Formula; Symmetry; Theory; Lowest optical phonon frequency at Γ (imaginary shown as negative) [cm⁻¹]
NbIr2Co; No. 38; PBEsol; 112.7